{"formula": "rhombohedral KAlC2O6", "sg": "R-3, No. 148", "xc": "DFT-LDA", "formation energy per atom [eV/atom]": -2.25}